* monoclinic ZrO2 (space group P21/c), Cl on O's site next to Mg on Zr's site, charge 0, spin 1/2, on the O site with 3 Zr at a mean 2.09 Å, about C1 symmetry, nucleus: Zr with 7 O at 2.09 to 2.21 Å and 1 Cl at 3.26 Å, 2.14 Å from the atom with the most spin: r2SCAN on HSE06 geometries (remark: this charge is never the stable one) quadrupole coupling eQVzz/h of ⁹¹Zr -34.8 MHz, net spin on the atom (in its Voronoi cell) -0.013 electrons